[r2SCAN] orthorhombic La2Ag2Au3 intermetallic in Cmcm: EFG V_zz (Ag) = -2.27 ×10²¹ V/m², EFG asymmetry parameter η at the Ag site = 0.81
[r2SCAN] tetragonal Ba3GeO5 in I4/mcm: splitting of the top two valence bands = 0.00 eV
[r2SCAN] CaAu3Zn2 in Cmcm: Au 5d orbital occupancy per atom = 9.8, DOS-weighted average of E − E_F over occupied Au 5d states = -4.82 eV, Zn 3d orbital occupancy per atom = 10, DOS-weighted average of E − E_F over occupied Zn 3d states = -7.63 eV
[r2SCAN+U+rVV10] TlAg2MoCl6 in R-3: conduction-band density-of-states effective mass = 2.9 mₑ, effective density of states in the conduction band at room temperature = 1.2e+20 cm^-3, gap to the next-higher conduction band in the same spin channel = 0.02 eV, hole effective mass = 6.0 mₑ, hole density-of-states effective mass = 8.0 mₑ, effective density of states in the valence band at room temperature = 5.7e+20 cm^-3